formula & space group & system & functional & remark & axial ⁹¹Zr hyperfine coupling b (A∥ = a + 2b) [MHz] \\
\hline
monoclinic ZrO$_{2}$ & - & defect pair of an O vacancy and C incorporated on the O sublattice, charge -1, spin 1/2, on the O site with 4 Zr at a mean 2.21 Å and the O site with 3 Zr at a mean 2.09 Å, about C1 symmetry, nucleus: Zr with 5 O at 2.11 to 2.20 Å and 1 C at 2.12 Å, 4.15 Å from the atom with the most spin & HSE06 & hardly checked against measurements for such a metal; the orbital term is left out, and may be large; the isotropic part lacks core polarization & -5.15 \\
HfZrO$_{4}$ & Pc & defect pair of an O vacancy and a Hf vacancy, polar orthorhombic phase, Hf and Zr in alternate (001) planes, charge -1, spin 1/2, on the O site with 2 Hf and 1 Zr at a mean 2.11 Å, about C1 symmetry, nucleus: Zr with 7 O at 2.10 to 2.25 Å, 2.1 Å from the atom with the most spin & r2SCAN on HSE06 geometries & this charge is never the stable one; the isotropic part lacks core polarization; in a test radical the isotropic part was over 25% off the all-electron value & -0.83 \\